Computed values

We ran LDA on a 2D slab of SnPtS₂Se₂ (space group P2/m) (2 layers) and found that its electron affinity χ is 5.0 eV.